crystal & space group & system & functional & remark & result \\
\hline
amorphous gallium-zinc oxide (2:1 Ga:Zn) & - & Ga atom (bonded to 5 O; 3.96 Å from the defect) at an O vacancy (charge +2; the missing O was bonded to 3 Ga; nearest metals Ga at 2.0 Å, Ga at 2.2 Å, Ga at 2.4 Å, Zn at 3.1 Å and Ga at 3.1 Å) & LAK on r²SCAN geometries & such values missed their lab check; a learned potential made the glass; the sign means little, as η is near 1 & ⁷¹Ga QCC (C_Q) -17.7 MHz \\
isolated system of one neutral lithium atom and one neutral krypton atom & - & lowest state found, referenced to the free atoms & scalar-relativistic r²SCAN & not checked against measurements & two-body interaction energy at 0.35 Å separation 677.5 eV; two-body interaction energy at 0.4 Å separation 500.9 eV; two-body interaction energy at 0.45 Å separation 373.6 eV; two-body interaction energy at 0.5 Å separation 280.9 eV; two-body interaction energy at 0.6 Å separation 165.4 eV; two-body interaction energy at 0.7 Å separation 104.1 eV \\
a-Al2O3 (7.2 OH/nm²) & - & MoOF4 adsorbed on a full inhibitor layer of aniline (bound by aniline + OH* → C6H6N* + H2O; 4.5 per nm²), less one molecule per cell,, 1.11 nm² supercell & HSE06-D3(BJ)//r²SCAN+rVV10 & not checked against measurements; its electronic state is in doubt; one patch of a glass that a learned potential made; the adsorbed precursor has a lower state, perhaps behind a barrier; the slab has a lower form & E_ads of the molecule (negative = bound) -1.05 eV \\
gaseous CF3CHOH & - & - & ωB97M-V//ωB97X-D3(BJ) & not checked against measurements & adiabatic electron affinity (rearranged anion) 2.33 eV \\
anatase TiO2 & I4_1/amd, no. 141 & Si interstitial defect (Si_i), atoms exchanged with reservoirs of the pure elements & rev-vdW-DF2 with HSE06 band edges & a lower state may be missing; not checked against measurements & formation energy (E_F = E_g/2) -6.74 eV; most stable charge state with the Fermi level at midgap 4 e \\
aqueous half-reaction [Ru(OH)(H2O)5]²⁺ + H⁺ + e⁻ ⇌ [Ru(H2O)6]²⁺ & - & - & ωB97M-V/SMD//B3LYP-D4 with 12 explicit outer waters & the method's mean absolute error on like measurements is 0.19 V; a structure keeps a stray imaginary mode & standard reduction potential vs. SHE 0.29 V \\
amorphous In-Ga-Zn oxide (In:Ga:Zn = 2:1:1) & - & Ga atom (bonded to 5 O; 3.30 Å from the defect) at interstitial H (charge -1; as H on metal; nearest metals Zn at 1.7 Å, Zn at 1.8 Å, In at 2.1 Å, In at 3.1 Å and In at 3.3 Å) & LAK on r²SCAN geometries & such values missed their lab check; a learned potential made the glass; usually not the lowest form at this charge & ⁷¹Ga QCC (C_Q) 17.3 MHz \\
vacant O site in low-density amorphous InGaZnO4 (mass density 4.75 g/cm³) & - & 168-atom model no. 4 & HISS & a learned potential made the glass; not checked against measurements; corrected for the glass's own relaxation & percolation barrier for migration, referenced to the deepest site, charge +2 1.61 eV \\
WF6 on an isolated monolayer of WS2 & - & molecular adsorption, coverage 0.72 nm⁻² & r²SCAN+rVV10 & - & deformation energy of the surface 0.00 eV; energy cost of distorting the adsorbate from its free geometry to its adsorbed geometry 0.00 eV; interaction energy (E_int) of the distorted fragments, adsorbate and surface -0.29 eV; E_c^nl contribution to E_ads -0.23 eV \\
organosilicate glass (SiCOH) with two methyl groups to three Si (modelled as Si27C18O45H54) & - & one HF molecule, at one cell's bottleneck, centred 1.93 Å from the nearest atom of the undisturbed glass, closest contact H to H 2.10 Å & rev-vdW-DF2 on r²SCAN+rVV10 geometries & not checked against measurements; the glass is a bond-switching model; the gas only turns or shifts at the saddle & permeation energy barrier ΔE_perm (top of the easiest pathway through the glass, with the free gas as zero) -0.15 eV; diffusion barrier (highest point on the lowest-barrier path through the glass, relative to the lowest-energy site) 0.30 eV \\
hydroxylated monoclinic HfO2(-111), with 2.3 terminal OH and 2.3 bridging OH per nm² & - & N atom (in C4H11HfN2; bonded to 2 C and Hf, and to Hf of the surface; N-C 1.47 to 1.48 Å, N-Hf 2.16 Å, N-surface Hf 2.55 Å) of the adsorbed product of the step O-Hf(NMe2)3* → O-Hf(NMe2)(NMeCH2)* + HNMe2 (earlier: Hf(NMe2)4 binds at O-H and loses NMe2 as HNMe2), coverage 0.76 per nm² & r²SCAN ΔSCF on r²SCAN+rVV10 geometries & not checked against measurements; the product may have lower forms & N 1s XPS chemical shift vs. N bonded to 2 C and one Hf in gaseous tetrakis(dimethylamido)hafnium 0.38 eV; initial-state N 1s CLS vs N bonded to 2 C and Hf in Hf(NMe2)4(g) 1.47 eV; final-state contribution to the N 1s binding energy shift relative to N bonded to 2 C and Hf in gas-phase Hf(NMe2)4 -1.09 eV \\
2-atom Ir nanocluster on the (101) face of α-cristobalite SiO2 carrying 2.4 Me3SiO groups/nm² and 2.4 OH groups/nm² & - & - & r²SCAN+rVV10 & this method missed its lab check; reactions weren't searched for, so a lower one may exist & energy of the surface-bond-breaking configuration relative to the lowest-energy intact configuration -2.37 eV \\
gas-phase oxidative addition RhCp + HI → RhHCpI & - & - & ωB97M-V//ωB97X-D3(BJ) & this method missed its lab check on transition metals' reaction enthalpies & heat of reaction ΔH at 298 K -207.4 kJ/mol; free enthalpy of reaction Δ_rG at 100 °C and 1 bar -154.9 kJ/mol; free enthalpy of reaction Δ_rG at 200 °C and 1 bar -140.1 kJ/mol; free enthalpy of reaction Δ_rG at 300 °C and 1 bar -125.3 kJ/mol; free enthalpy of reaction Δ_rG at 400 °C and 1 bar -110.5 kJ/mol \\
alpha-GaN & - & H–Sc complex (H_i–Sc_Ga), N↑ − N↓ equivalent to 1 μB at q = 0 and 0 μB at q = -1 & r2SCAN meta-GGA & one charge is never the lowest (negative U); the pair isn't bound at some charges; such barriers missed their lab check, and real ones can be far lower & electron capture barrier E_b (classical, CCD, initial charge state q = 0) 0.03 eV; ΔE_b for e⁻ capture (Marcus), initial charge state 0 0.07 eV; non-radiative hole-capture barrier by Marcus theory, starting from charge state -1 0.03 eV \\
the gas-phase dissociation ReOF3 → ReOF2 + F & - & - & PBE0-D3(BJ)//ωB97X-D3(BJ) & not checked against measurements & 0 K bond dissociation energy 4.11 eV \\
a-BN with sp² hybridization & - & reaction B-N + H2 → B-H + H-N of one molecule with one B-N bond, one typical bond, r = 1.44 Å, θ(B–N–B) = 110°/119° to it, nearest neighbors of attacked B: 3 N, of leaving N: 3 B & r²SCAN on r²SCAN+rVV10 geometries & not checked against measurements; the glass is a bond-switching model & initial-state energy (molecule next to the bond) referenced to the free gas and the bare glass 0.05 eV \\
the gas-phase dissociation Mo(cod) → Mo + cod & - & cod: 1,5-cyclooctadiene & ωB97M-V//ωB97X-D3(BJ) & not checked against measurements & 0 K bond dissociation energy 1.56 eV \\
GaCl3 adsorbed on bare β-Ga2O3(010) & - & coverage 0.73 per nm², intact & RPBE-D3//r²SCAN+rVV10 & not checked against measurements; counts from the monomer, though the vapour can be largely dimers; the surface is metastable, as it has a lower form; at best metastable, as a reacted form is lower in r2SCAN+rVV10 & binding energy to the surface (negative if bound) -2.03 eV \\
reaction BCl(OH)2(g) + e⁻ → B(OH)2⁺(g) + Cl(g) + 2e⁻ & - & - & ωB97M-V//ωB97X-D3(BJ) & not checked against measurements & minimum energy thermochemically required for the reaction at 0 K 11.93 eV \\
one Cu adatom on O/TiN(111) (θ_O = 1 ML, O on the sites of the next N layer) & - & - & transition-state theory on r²SCAN+rVV10 & this method missed its lab check on barriers; an idealized termination & per-path rate constant for hopping in the lowest-barrier direction at 25 °C 6.8e+09 s⁻¹; per-path rate constant for hopping in the lowest-barrier direction at 100 °C 2.2e+10 s⁻¹; per-path rate constant for hopping in the lowest-barrier direction at 250 °C 8.1e+10 s⁻¹ \\
B1-phase GaN with Hf occupying 18.8% of the cation sites and 6.25% of the cation sites vacant for charge compensation & - & stress-free, Ga36Hf9N48 SQS supercell, one configuration & r²SCAN+rVV10 & not checked against measurements & a-axis length 4.307 Å \\
chd adsorbed on Al-terminated RuAl(100) & - & chd: 1,3-cyclohexadiene & detailed balance with unit sticking on rev-vdW-DF2 & this method missed its lab check on binding energies & log10 of the rate constant for desorption in s⁻¹ at 200 °C -0.1; log10 of the rate constant for desorption in s⁻¹ at 300 °C 3.1; log10 of the rate constant for desorption in s⁻¹ at 400 °C 5.3 \\
hydrolysis of the Si–C bond of SiF3-CH3 (a low-k organosilicate cluster model) in aqueous solution & - & 1 further explicit water, in pure water, associative path & ωB97M-V/SMD//B3LYP-D4 & this method missed its lab check & ΔG_RC relative to isolated reactants (T = 25 °C) 20.6 kJ/mol; Gibbs energy of the first transition state relative to the separated reactants (2 Si-O bonds form, 25 °C) 64.2 kJ/mol; G_rel of the intermediate (adduct, 25 °C, separated reactants as reference) 61.5 kJ/mol; free energy of the second transition state (Si–C bond breaking and hydrogen transfer) relative to the isolated reactants at 25 °C 180.9 kJ/mol; ΔG(separated reactants → product complex) at 25 °C -62.5 kJ/mol \\
gas-phase bond fission of ZnFI yielding ZnF + I & - & - & CCSD(T)//ωB97X-D3(BJ) & not checked against measurements & 0 K bond dissociation energy 3.27 eV \\